DFT results

V_P + F near the Al2O3/InP(001) interface with In termination, 2.0 Å deep in InP, from interface 1 at its cation-terminated top (001) face bordering Al2O3 by HISS (remark: one site in one model; includes a wider rearrangement of the stack; not checked against measurements) → E_bind of F (isolated-atom reference, positive = stable against loss of the atom), same charge -1 with and without the atom 4.70 eV
C replacing O, with added F, close to the interface of the a-SiO2/a-InGaZnO4 heterostructure, model no. 2, 3.7 Å from interface 1 on the amorphous InGaZnO4 side by HSE06 hybrid DFT (remark: one site in one model; includes a wider rearrangement of the stack; an unsure charge correction; not checked against measurements) → E_bind of F (isolated-atom reference, positive = stable against loss of the atom), same charge +4 with and without the atom 4.36 eV, energy gain on capture of a free F atom (positive if bound), Fermi level at the a-InGaZnO4 valence band maximum 2.44 eV, fluorine binding energy (positive when bound, relative to the free atom) for a midgap Fermi level in amorphous InGaZnO4 3.75 eV, energy required to remove the F atom to a free atom, with the Fermi level at the CBM of amorphous InGaZnO4 5.06 eV
near-interface W_Ga plus F in an a-HfO2/a-InGaZnO4 stack, 6.1 Å from interface 1 on the amorphous InGaZnO4 side by HSE06 hybrid DFT (remark: one site in one model; includes a wider rearrangement of the stack; an unsure charge correction; not checked against measurements) → energy gain on capture of a free F atom (positive if bound), Fermi level at the a-InGaZnO4 valence band maximum 0.88 eV, fluorine binding energy (positive when bound, relative to the free atom) for a midgap Fermi level in amorphous InGaZnO4 2.19 eV, energy required to remove the F atom to a free atom, with the Fermi level at the CBM of amorphous InGaZnO4 3.50 eV
an O vacancy with added F near the interface of HfO2/SiO2 on Si(001) (model 2), 0.0 Å into the Si from interface 1, the upper (001) face of Si against SiO2 by r2SCAN meta-GGA (remark: one site in one model; not checked against measurements) → E_bind of F (isolated-atom reference, positive = stable against loss of the atom), same charge 0 with and without the atom 4.14 eV, energy required to remove F as a free atom with EF at the top of the Si valence band 4.85 eV, binding energy relative to an isolated F atom with the Fermi level at Si midgap (positive = bound) 4.47 eV, binding energy relative to an isolated F atom with the Fermi level at the Si conduction band minimum (positive = bound) 4.48 eV
As dangling bond (backed by two Ga) with added F near the interface of Al2O3 on As-terminated GaAs(001), 0.7 Å inside the GaAs from interface 1, where its top As-terminated (001) surface meets Al2O3 by HISS (remark: one site in one model; the site was built around H, so may be tight; a lower structure may be missing; the passivant doesn't stay bonded at the defect; the defect moves or rebonds away from this site; not checked against measurements) → E_bind of F (isolated-atom reference, positive = stable against loss of the atom), same charge 0 with and without the atom 6.00 eV, E_bind(F) (relative to the isolated atom, εF at the VBM of GaAs, positive if exothermic) 4.79 eV, E_bind(F) (isolated-atom reference, exothermic positive, EF at midgap of GaAs) 5.60 eV, F removal energy referenced to the free atom at EF = Ev + Eg of GaAs (positive if bound) 5.23 eV
a Si dangling bond (backed by three O) with added F near the interface of nitrided SiO2 on Si(110), 6.1 Å into the amorphous SiO2 from interface 1 by HSE06 hybrid DFT (remark: one site in one model; the site was built around H, so may be tight; a lower structure may be missing; not checked against measurements) → E_bind of F (isolated-atom reference, positive = stable against loss of the atom), same charge 0 with and without the atom 6.92 eV, energy required to remove F as a free atom with EF at the top of the Si valence band 6.55 eV, binding energy relative to an isolated F atom with the Fermi level at Si midgap (positive = bound) 6.92 eV, binding energy relative to an isolated F atom with the Fermi level at the Si conduction band minimum (positive = bound) 6.92 eV
near-interface V_O–F complex for SiO2 on polar-face 4H-SiC, a-SiO2, 0.7 Å from interface 2 with the C-terminated (000-1) face of 4H-SiC by HSE06 hybrid DFT (remark: one site in one model; not checked against measurements) → E_bind of F (isolated-atom reference, positive = stable against loss of the atom), same charge +1 with and without the atom 5.06 eV
a regular Si-Si bond with added F near the interface of Si4O5N2 on Si(001), 0.1 Å into the amorphous Si4O5N2 from interface 2 by HSE06 hybrid DFT (remark: one site in one model; a lower state of another sort isn't counted; its depth differs with its charge; not checked against measurements) → E_bind of F (isolated-atom reference, positive = stable against loss of the atom), same charge 0 with and without the atom 3.65 eV, binding energy relative to an isolated F atom with the Fermi level at Si midgap (positive = bound) 3.65 eV
oxygen-vacancy–fluorine complex near the interface of SiO2-capped GaN(1-100), 0.7 Å from interface 1 on the amorphous SiO2 side by HISS (remark: one site in one model; not checked against measurements) → E_bind of F (isolated-atom reference, positive = stable against loss of the atom), same charge +1 with and without the atom 6.32 eV, E_bind of F (isolated-atom reference, positive = stable against loss of the atom), same charge 0 with and without the atom 3.84 eV, E_bind(F) (relative to the isolated atom, εF at the VBM of GaN, positive if exothermic) 5.80 eV, E_bind(F) (isolated-atom reference, exothermic positive, EF at midgap of GaN) 5.89 eV, F removal energy referenced to the free atom at EF = Ev + Eg of GaN (positive if bound) 4.06 eV
V_O with added F near the a-Al2O3/a-SiO2 interface, 5.2 Å from interface 1 on the amorphous Al2O3 side by r2SCAN meta-GGA (remark: one site in one model; not checked against measurements) → E_bind of F (isolated-atom reference, positive = stable against loss of the atom), same charge 0 with and without the atom 6.16 eV, E_bind of F (isolated-atom reference, positive = stable against loss of the atom), same charge -1 with and without the atom 6.85 eV, energy required to remove the F atom to a free atom, with the Fermi level at the CBM of amorphous Al2O3 6.52 eV
O vacancy with added F near the interface of amorphous Al2O3 on monolayer MoS2, 1.5 Å from interface 1 on the amorphous Al2O3 side by r2SCAN+rVV10 (remark: one site in one model; includes a wider rearrangement of the stack; a lower structure may be missing; not checked against measurements) → Eb relative to an isolated F atom (positive if bound), EF at the valence-band maximum of monolayer MoS2 4.51 eV, energy released on binding a free F atom, Fermi level at the middle of the monolayer MoS2 band gap 5.37 eV, binding energy of F relative to the free atom (positive = bound), Fermi energy at the conduction band edge of monolayer MoS2 6.24 eV
an N dangling bond (backed by three Ga) with added F near the interface of HfO2 on GaN(0001), 1.2 Å into the GaN from interface 2, the N face, (000-1), of GaN against HfO2 by r2SCAN meta-GGA (remark: one site in one model; the site was built around H, so may be tight; a lower structure may be missing; the passivant doesn't stay bonded at the defect; the defect moves or rebonds away from this site; its depth differs with its charge; not checked against measurements) → E_bind(F) (isolated-atom reference, exothermic positive, EF at midgap of GaN) 3.40 eV, F removal energy referenced to the free atom at EF = Ev + Eg of GaN (positive if bound) 4.58 eV
a Si dangling bond (backed by two Si and one O) with added F near the interface of Hf0.5Zr0.5O2/SiO2 on Si(001), 0.5 Å into the Si from interface 4, the lower (001) face of Si against SiO2 by HSE06 hybrid DFT (remark: one site in one model; the site was built around H, so may be tight; a lower structure may be missing; not checked against measurements) → E_bind of F (isolated-atom reference, positive = stable against loss of the atom), same charge 0 with and without the atom 6.23 eV, energy required to remove F as a free atom with EF at the top of the Si valence band 5.98 eV, binding energy relative to an isolated F atom with the Fermi level at Si midgap (positive = bound) 6.23 eV, binding energy relative to an isolated F atom with the Fermi level at the Si conduction band minimum (positive = bound) 6.20 eV
•N≡Ga3 dangling bond with an added F, near the interface of Si3N4 on polar-face GaN, at a depth of 1.0 Å in GaN, measured from interface 2 between its N face (000-1) and Si3N4 by HSE06 hybrid DFT (remark: one site in one model; the site was built around H, so may be tight; a lower structure may be missing; the passivant doesn't stay bonded at the defect; the defect moves or rebonds away from this site; its depth differs with its charge; not checked against measurements) → E_bind of F (isolated-atom reference, positive = stable against loss of the atom), same charge -1 with and without the atom 2.99 eV, E_bind(F) (isolated-atom reference, exothermic positive, EF at midgap of GaN) 3.01 eV, F removal energy referenced to the free atom at EF = Ev + Eg of GaN (positive if bound) 4.62 eV
regular Si–Si bond with an extra F near the interface of SiO2 on Si0.5Ge0.5(001) strained to the silicon lattice, distance from interface 1 into the Si0.5Ge0.5: 1.6 Å by HSE06 hybrid DFT (remark: one site in one model; not checked against measurements) → E_bind of F (isolated-atom reference, positive = stable against loss of the atom), same charge +1 with and without the atom 5.38 eV, E_bind(F) (relative to the isolated atom, εF at the VBM of Si0.5Ge0.5, positive if exothermic) 3.99 eV, E_bind(F) (isolated-atom reference, exothermic positive, EF at midgap of Si0.5Ge0.5) 3.62 eV